Computed values

Calculations on the etch step HF(g) → F (on 3 Ti) + H (on 3 Ti) (HF breaking its H-F bond) on TiN(111)-Ti termination, bare (0.93 nm^2 surface supercell) with r²SCAN+rVV10 (remark: its electronic state is in doubt; r2SCAN+rVV10's magnetism here may be an artefact) yield an interatomic F-H distance in the activated complex (bond cleaved by the reaction) of 1.08 angstrom and a lower-bound estimate of the imaginary harmonic frequency at the transition state of 439 cm⁻¹.